First-principles data

We ran PET-OMAD-S (machine-learned potential) on Sb substituting for Si (site 5 of 5) in Mo2Pt4NiSi5 (Pm) (1 in 10) and found that its ΔE_sub is 0.84 eV. When Sb at the Sn position (Sb(Sn)) in tetragonal Ba2TaSnO6 (P4/mmm) (1 in 4) is calculated with DFT (LDA) (remark: doubtful: it includes the strain energy of another functional's geometry), the ΔE_sub is 1.38 eV. When Pd substituting for Cu (5-fold site) in SrCu2Sb2 (Cmme) (1 in 12) is calculated with PET-OMat-S (machine-learned potential), the ΔE_sub is -1.01 eV. We ran DFT (PBE) on Ti substituting for Al in Sc2InAlO6 (R3) (1 in 4) (remark: doubtful: it includes the strain energy of another functional's geometry) and found that its ΔE_sub is 0.59 eV. When Cu at the Pb position (Cu(Pb)) in rhombohedral PbNi3SnS2 (R-3m) (1 in 4) is calculated with rev-vdW-DF2 (remark: doubtful: it includes the strain energy of another functional's geometry), the ΔE_sub is 1.27 eV. When Bi at the W position (Bi(W)) in cubic KRbWCl6 (F-43m) (1 in 4) is calculated with PET-OMat-S (machine-learned potential), the ΔE_sub is -0.88 eV. When Sb substituting for S in CdBe3SSe3 (R3m) (1 in 4) is calculated with MACE-MPA-0 (machine-learned potential), the ΔE_sub is 2.80 eV. When Sn substituting for As in In4AlGaP4As2 (P2) (1 in 4) is calculated with revPBE (remark: doubtful: it includes the strain energy of another functional's geometry), the ΔE_sub is 1.42 eV.